First-principles data

## RbNaLaTaO5 (P4/nmm), ion: Na, by: vacancy, directions: 1
a learned potential (on structures that it relaxed and DFT didn't) results
migration barrier for Na by vacancies along the easiest path, by a learned potential: 2.84 eV